Computed values

LAK run on HfSi3C4 (P3m1), at 10 GPa (remark: doubtful) finished: mean electron effective mass = 0.85 electron masses
DFT (PBE) run on LaCuTi2O6 (P4/mmm) (remark: doubtful) finished: mean electron effective mass = 0.66 electron masses
vdW-DF-cx run on Hf5SnN8 (F-43m) finished: mean electron effective mass = 0.36 electron masses
DFT (PBEsol) run on PbTi2MnO6 (R3) (remark: doubtful) finished: mean electron effective mass = 2.42 electron masses
DFT (PBE) run on Al5InSb6 (P31m), -2.4% biaxial strain in the (10-10) plane finished: mean electron effective mass = 0.15 electron masses
WC run on ScIn3O6 (R3) finished: mean electron effective mass = 0.25 electron masses
DFT (PBE) run on SiSbAsO7 (P63), at 5 GPa finished: mean electron effective mass = 0.47 electron masses
DFT (PBEsol) run on tetragonal YLiO2 finished: mean electron effective mass = 0.47 electron masses